Calculated properties

Zn at the (221)[11̄0] Σ9 STGB of fcc Cu, 1.3 solute atoms/nm² by r²SCAN (remark: this method missed its lab check) -> strongest-binding-site segregation energy, relative to the most stable site in bulk Cu (negative if bound) -0.05 eV